DFT results

PBEsol+DMFT predicts that cubic Cs1 La1 O6 Rb1 Ru1 (F-43m, cubic) has a long-time d-shell moment in the paramagnet (maximum over sites) of 0.509 Bohr magnetons, a largest equal-time local magnetic moment of any d shell of 1.763 Bohr magnetons and a mass enhancement factor of 1.256.
r²SCAN gives rhombohedral Bi1 In2 Se1 (R-3m, rhombohedral) (at the lattice parameters of In2BiTe) an average DOS within approximately ±0.2 eV of the Fermi level of 0.412 states/eV per atom, an average vF of 8.440 10⁵ m/s, a G_VRH of 10.94 GPa, a Young's modulus (Voigt–Reuss–Hill average) of 29.51 GPa, an elastic constant C11 of 44.27 GPa and an elastic constant C12 of 29.01 GPa.
PBEsol+DMFT gives Ti2VS3Se3 (Cm) a long-time d-shell moment in the paramagnet (maximum over sites) of 0.811 Bohr magnetons, a largest equal-time local magnetic moment of any d shell of 1.890 Bohr magnetons and a mass enhancement factor of 1.707.
TASK predicts that V2Se (P4/nmm) has an average DOS within approximately ±0.2 eV of the Fermi level of 0.677 states/eV per atom.
PBE+U gives Rb4NiCo2O6 (P-1) a largest single-site spin moment (m_max) of 1.830 Bohr magnetons.
HSE gives CsRbHgTe (P4222) a cell volume per atom of 44.0 A^3/atom.
r²SCAN predicts that tetragonal Hg1 In1 Pd10 Se2 (I4/mmm, tetragonal) ((001) in-plane biaxial strain of +2%, no out-of-plane cell relaxation) has an average DOS within approximately ±0.4 eV of the Fermi level of 0.370 states/eV per atom.
HSE gives tetragonal Cu1 Np1 O1 P1 (P4/nmm, tetragonal) (uniaxially strained by +2.4% along [001]) a net magnetization of 0.75 μB per atom.